When the YAlSi(010) surface (space group Cmcm) (outermost layer a half layer of Al, subsurface Si) is calculated with r²SCAN, the γ_surf is 1.48 J/m^2. When a random alloy of Ir0.5Ti0.5O2 (space group P42/mnm) is calculated with r²SCAN (remark: Its Ir was calculated without spin, though such an ion may have a moment. In our three tests the state with spin was the lower, so these values may be a wrong state's), the atomic volume is 10.6 Å3/atom. We ran HSE on the BaSbO2Cl(130) surface (space group Cmcm) (outermost layer Cl, subsurface SbO2, from the bulk band edges) and found that its ionization energy is 5.53 eV. We ran r2SCAN with HSE06 band edges on a H interstitial defect (H_i) in calcite-type InBO3 and found that its E(1+/1-) - E_VBM is 4.01 eV and its E_CBM - E(1+/1-) is 0.69 eV. When a self-trapped hole in brannerite-type ZnV2O6 is calculated with r²SCAN, the E_trap is 0.04 eV, the height of the level above the top of the valence band is 0.58 eV and the energy cost of the lattice distortion is 0.54 eV. We ran r²SCAN on the La-La pair (La_Hf–La_Hf) in ferroelectric orthorhombic HfO2 (remark: the host may rearrange around La_Hf–La_Hf(+2); the host may rearrange around La_Hf–La_Hf(+1)) and found that its E(2+/1+) - E_VBM is -0.08 eV. When a Si monovacancy (V_Si) in Be2Si2As3P (space group C2) is calculated with r2SCAN with HSE06 band edges (remark: further charges may be stable), the ZPL energy for electron capture by the +1 charge state is 0.98 eV, the lattice reorganization energy λ (e⁻ capture, initial q = +1) is 0.31 eV, the mean phonon energy Eph for capture of an electron by the +1 charge state is 33 meV, the HR factor S, lower limit (e⁻ capture, charge state +1) is 9.4, the classical electron capture barrier ΔEb (initial charge +1) is 0.37 eV and the luminescence band maximum for radiative capture of an electron by the defect with charge +1 is 0.68 eV. We ran r2SCAN+rVV10 on PdIrTe4 (space group P2/m) and found that its exfoliation energy normalised by in-plane area is 44.1 meV/Å^2, its energy cost per atom of exfoliating a layer is 205 meV/atom, its monolayer DOS at EF is 0.50 per eV per atom, its single-layer work function Φ is 5.06 eV and its geometric thickness of one layer (without vdW radii) is 2.95 Å. We ran r2SCAN on a learned potential's paths on migration of the Y vacancy in rhombohedral YOF (ion charge: 3, path: the easiest) and found that its migration barrier is 3.24 eV. When an O monovacancy (V_O) in BaPdTeO6 (space group P312) is calculated with DD-RSH-CAM, the E(2+/1+) - E_VBM is 1.29 eV, the E_CBM - E(2+/1+) is 3.64 eV, the E(1-/2-) - E_VBM is 4.14 eV and the E_CBM - E(1-/2-) is 0.79 eV. We ran r2SCAN with HSE06 band edges on F on O's site in Mg6SnO8 (space group Fm-3m) (site 24e at 0.24 0 0) (remark: further charges may be stable; The perfect crystal gains by a distortion that a defect or a carrier set off in another calculation, so it is probably unstable at 0 K, and these numbers are for the undistorted form) and found that its N_unpaired (q = +1) is 0.00 and its N_unpaired (q = 0) is 1. When the Pr2Pd2In(201) surface (space group P4/mbm) (outermost layer Pd, subsurface Pr) is calculated with r²SCAN, the work function is 3.30 eV. We ran r²SCAN on the (111) surface of Ca2Rh5B4 (space group Fmmm) (ending in half a plane of Rh over Ca) and found that its mean in-plane tensile surface stress is 1.2 N/m. When the SrGe2F6(110) surface (space group C2/m) (outermost layer F, subsurface Sr and, on the other side, outermost layer F, subsurface Ge) is calculated with r2SCAN+rVV10, the directionally averaged mean tensile surface stress f is 0.6 N/m. When the Sr3ScSb3(100) surface (space group P2_1/c) (outermost layer SrSb, subsurface Sr, from the bulk band edges) is calculated with r2SCAN+rVV10, the electron affinity is 2.90 eV. When the AgScSe2(10-11) surface (space group P-3m1) (outermost layer a half layer of Ag, subsurface Se) is calculated with r²SCAN, the γ_surf is 0.40 J/m^2.